DFT results

## α-cristobalite SiO2(101) with 4.9 NH2 per nm², reaction N-H* + SiH3(NiPr2) → N-SiH3* + HNiPr2 (first ligand exchange), 1.63 nm² cell
transition-state theory on HSE06-D3(BJ)//r²SCAN+rVV10 with a CCSD(T) cluster correction results
remark: r2SCAN+rVV10 missed its lab check on barriers; the surface is metastable, as it has a lower form
log_10 k(100 °C) for barrier crossing by the adsorbed reactant (k in s⁻¹): -6.3
log_10 k(200 °C) for barrier crossing by the adsorbed reactant (k in s⁻¹): -2.5
log_10 k(300 °C) for barrier crossing by the adsorbed reactant (k in s⁻¹): 0.0
log_10 k(400 °C) for barrier crossing by the adsorbed reactant (k in s⁻¹): 1.8

## the reaction CH3CHCH2* → CH3CHCH* + H* on Ru(10-15)
harmonic transition-state theory on RPBE//rev-vdW-DF2 results
200 °C forward rate constant, log10(k/s⁻¹): 8.9
300 °C forward rate constant, log10(k/s⁻¹): 9.6
400 °C forward rate constant, log10(k/s⁻¹): 10.2
log10 of the reverse rate constant in s⁻¹ at 300 °C, per site at unit coverages: 11.3
log10 of the reactive sticking probability at 300 °C: -0.1

## gaseous LuS, name: lutetium monosulfide
ωB97X-D3(BJ) results
stockholder (Hirshfeld) charge on Lu: 0.57 e
stockholder (Hirshfeld) charge on S: -0.57 e
Lu Hirshfeld spin population: 0.91
S Hirshfeld spin population: 0.09

## clean W(110) surface, tetrakis(dimethylamido)hafnium adsorbed on a full inhibitor layer of (dimethylamino)trimethylsilane (bound by SiMe3(NMe2) → SiC5H14N* + ½ H2; 2.0 per nm²), less one molecule per cell,, cell footprint 1.48 nm²
optB88-vdW//r²SCAN+rVV10 results
remark: not checked against measurements
molecular adsorption energy, E(surface + molecule) − E(surface) − E(molecule): -1.86 eV

## the first intermediate in the aqueous cleavage of the Si-Ge bond of SiH(OH)2-GeH3 (a cluster model of SiGe) by water, 3 further explicit waters, in pure water, associative path; at this point: adduct
ωB97M-V/SMD//B3LYP-D4 results
Si-Ge WBO (bond to leaving group): 0.89
intrinsic atomic orbital (IAO) charge on the Si center: 1.27 e
IAO partial charge of the leaving germanium atom: 0.12 e

## zinc-blende GaAs in F-43m, Si on Ga's site next to a vacancy of As, net spin 1 μB at charge +1 and 0 μB at charge 0
r²SCAN + one-dimensional multiphonon theory with HSE06 coupling results
remark: one charge is never the lowest (negative U); near or past the s-wave limit, so it only shows fast capture; such values missed their lab check badly, and real capture can be far faster
hole trapping cross-section at 300 K, direct multiphonon mechanism, trap charge 0 before capture: 3.7e-14 cm²

## silicon (Si), Te_Si defect, charge +2, defect conc. 1E20 cm-3, w/o free-carrier scattering
HSE06 (partly with r²SCAN force constants) + T-matrix and Boltzmann transport results
remark: the same calculation in r2SCAN missed its lab check on dopants that give free carriers
phonon thermal conductivity kph at 300 K for a Casimir length of 20 nm: 13.6 W/(m·K)
phonon thermal conductivity kph at 300 K for a Casimir length of 100 nm: 25.4 W/(m·K)
phonon thermal conductivity kph at 300 K for a Casimir length of 1000 nm: 37.7 W/(m·K)

## bixbyite In2O3 in Ia-3, Fe on In's site, charge +1, spin 2, on the In site with 6 O at a mean 2.19 Å, about C2 symmetry
DD-PBE0 on HSE06 geometries results
net spin magnetization summed over all Fe sites: 3.73 electrons
net spin magnetization summed over all In sites: 0.04 electrons
net spin magnetization summed over all O sites: 0.23 electrons

## an O vacancy near the interface of amorphous HfO2 on amorphous InGaZnO4, 2.0 Å into the amorphous InGaZnO4 from interface 2, total charge +2, reaction: H in the O vacancy + H on a nearby anion → the vacancy + H2
r²SCAN results
remark: one path at one site in one model; an end point may not be fully relaxed; a higher saddle may be missing; the path dips below its start; not checked against measurements
activation barrier in the forward direction: 1.36 eV

## gaseous CoCl2(NH3)⁺, quintet, cation of: amminedichlorocobalt
ωB97X-D3(BJ) results
stockholder (Hirshfeld) charge on Co: 0.56 e
per-atom Cl Hirshfeld charge: 0.01 e
Hirshfeld partial charge of the ammonia ligand: 0.42 e
Co Hirshfeld spin population: 2.94
Hirshfeld ρs per Cl atom: 0.47
net Hirshfeld spin of the NH3 fragment: 0.11

## aqueous-phase scission of the silicon–germanium bond in Si(GeH3)2F-GeH3 (a molecular model for SiGe) by HF, 3 additional explicit water molecules, 1 M etchant, associative mechanism
PBE0-D3(BJ)/SMD//B3LYP-D4 results
remark: this method missed its lab check; the change with temperature is unreliable; ωB97M-V's barriers for Ge and SiGe are far above those from measured etch rates
log₁₀(k_TST/s⁻¹) per bond (80 °C, [etchant] = 1 M): -1.1

## gaseous N,N'-di-tert-butylacetamidine (HtBu-amd), C atom (bonded to N and 3 C; C-N 1.47 Å, C-C 1.53 Å), free gas-phase molecule
HSE06 ΔSCF on r²SCAN+rVV10 geometries results
C 1s ionization potential (IP, relative to vacuum, aligned to one experimental line): 291.50 eV
C 1s core-level shift with respect to C bound to 4 H atoms in gaseous CH4: 0.66 eV